[r2SCAN+rVV10] Hf(NEt2)4 adsorbed on α-cristobalite SiO2(101) with 4.9 single silanols per nm², coverage 0.61 per nm², intact (remark: at best metastable, as a reacted form is lower in r2SCAN+rVV10): energy cost of deforming the surface to its adsorbed geometry = 0.29 eV, adsorbate preparation energy = 0.27 eV, E_int between the deformed adsorbate and surface = -1.72 eV, nonlocal dispersion component of E_ads = -0.78 eV
[r2SCAN+rVV10] Hf(NEt2)4 adsorbed on hydroxylated anatase TiO2(001), with 4.7 terminal OH per nm², coverage 0.39 per nm², intact (remark: the gap nearly closes, so it's sensitive to the cell and method; the real surface's reconstruction is left out; at best metastable, as a reacted form is lower in r2SCAN+rVV10): energy cost of deforming the surface to its adsorbed geometry = 0.02 eV, adsorbate preparation energy = 0.10 eV, E_int between the deformed adsorbate and surface = -1.17 eV, nonlocal dispersion component of E_ads = -0.81 eV
[r2SCAN+rVV10] iPrOH adsorbed on θ-TaN(0001), with a full layer of NH in the places of the next N, coverage 1.12 per nm², intact (remark: an idealized termination): energy cost of deforming the surface to its adsorbed geometry = 0.05 eV, adsorbate preparation energy = 0.01 eV, E_int between the deformed adsorbate and surface = -0.58 eV, nonlocal dispersion component of E_ads = -0.30 eV
[r2SCAN+rVV10] MoO₂Cl₂ adsorbed on Ru(0001)-(2×2)-O with 0.25 ML O in hcp hollows, coverage 0.99 per nm², intact (remark: at best metastable, as a reacted form is lower in r2SCAN+rVV10): energy cost of deforming the surface to its adsorbed geometry = 0.86 eV, adsorbate preparation energy = 3.15 eV, E_int between the deformed adsorbate and surface = -6.51 eV, nonlocal dispersion component of E_ads = -0.74 eV, ZPE change on adsorption = 0.00 eV, highest harmonic wavenumber of the adsorbate = 998 cm-1
[r2SCAN+rVV10] AlMe3 adsorbed on a free monolayer of MoS2, coverage 0.72 per nm², intact: energy cost of deforming the surface to its adsorbed geometry = 0.01 eV, adsorbate preparation energy = 0.11 eV, E_int between the deformed adsorbate and surface = -0.66 eV, nonlocal dispersion component of E_ads = -0.34 eV
[r2SCAN+rVV10] InMe3 adsorbed on hydroxylated wurtzite ZnO(0001), with 5.6 bridging OH per nm², coverage 0.92 per nm², intact (remark: the slab has an unscreened polarization field; at best metastable, as a reacted form is lower in r2SCAN+rVV10; a bond of the surface opens): energy cost of deforming the surface to its adsorbed geometry = 0.65 eV, adsorbate preparation energy = 0.38 eV, E_int between the deformed adsorbate and surface = -2.55 eV, nonlocal dispersion component of E_ads = -0.41 eV
[r2SCAN+rVV10] MeSO3H adsorbed on bare Mo(110), coverage 0.89 per nm², intact (remark: at best metastable, as a reacted form is lower in r2SCAN+rVV10): energy cost of deforming the surface to its adsorbed geometry = 0.12 eV, adsorbate preparation energy = 0.27 eV, E_int between the deformed adsorbate and surface = -1.58 eV, nonlocal dispersion component of E_ads = -0.41 eV
[r2SCAN+rVV10] Zr(NMe2)4 adsorbed on 4H-SiC(0001), with one OH on each top Si atom, coverage 1.02 per nm², intact (remark: an idealized termination; at best metastable, as a reacted form is lower in r2SCAN+rVV10): energy cost of deforming the surface to its adsorbed geometry = 0.88 eV, adsorbate preparation energy = 0.78 eV, E_int between the deformed adsorbate and surface = -2.62 eV, nonlocal dispersion component of E_ads = -0.91 eV